Simulation summary

compound  symmetry  system  theory  remark  formation energy per atom [eV per atom]
PdZnAl  F-43m  -  DFT (PBEsol)  -  -0.40
Al₆Se₇  P2₁/m, no. 11  -  DFT (PBEsol)  -  -0.65
Li₆GeWS₈  P-42m, no. 111  -  DFT (PBE)  -  -0.91
K₂Zn₃P₂Br₂  Ima2, no. 46  -  DFT (PBEsol)  doubtful: it includes the strain energy of another functional's geometry  -0.70
Ni₃Ge₂Si₃As₆  I-43m, no. 217  -  DFT (PBE)  -  0.00
PbZnS₂  I4/mcm, no. 140  -  PET-MAD-S 1.6 (machine-learned potential)  -  -0.70
ordered Sc₀.₂₅In₀.₂₅Al₀.₅N  P1, no. 1  P1 ordered phase, 67% dissimilar pairs  MS2  doubtful: it includes the strain energy of another functional's geometry  -1.14
NbPtSe₄  P2/m, no. 10  -  DFT (LDA)  doubtful: it includes the strain energy of another functional's geometry  -0.46
BaPbTi₂O₆  Pm, no. 6  -  MACE-MPA-0 (machine-learned potential)  -  -2.85
BaSnHf₂O₆  I-42m, no. 121  -  SevenNet-0 (machine-learned potential)  -  -2.96
Zn2HfSnO6  P21/c  -  DFT (PBEsol)  -  -2.14
Pb3Sn2S5  C2/m  -  DFT (r2SCAN)  -  -0.56
Pb₂ZnF₆  I4/mmm, no. 139  -  SevenNet-0 (machine-learned potential)  -  -2.29
SrMgSe2  P4/mmm  -  r²SCAN+rVV10  -  -1.75
ordered Sn₀.₅Si₀.₅O₂  P-42₁m, no. 113  -  DFT (PBE)  doubtful: it includes the strain energy of another functional's geometry  -1.87
WRu₃  Pmmm, no. 47  -  PET-OMat-S (machine-learned potential)  -  0.07